{"compound": "tetragonal C4CdCoN4Se4", "space_group": "I-4, #82", "method": "MACE-MPA-0 (machine-learned potential)", "remark": "doubtful: it relaxed to a cell whose proportions differ from the given one's by over 8%", "G_VRH [GPa]": 2.69, "modulus of elasticity (Hill average) [GPa]": 6.48, "c11 [GPa]": 18.59, "c12 [GPa]": -0.58, "c13 [GPa]": 2.16, "c33 [GPa]": 2.17}
{"compound": "BaPbHgO2I2", "space_group": "Cm", "method": "MACE-MPA-0+D3(BJ) (machine-learned potential)", "atomic volume [A^3/atom]": 27.6}
{"compound": "CsTlVF2Br4", "space_group": "I-4m2", "method": "HSE06", "calculated bandgap energy [eV]": 2.61}
{"compound": "triclinic C6H6Cl2N2O", "space_group": "P-1, #2", "method": "rVV10", "frequency of the lowest Γ-point optical mode (negative values denote imaginary frequencies) [cm-1]": 45.97}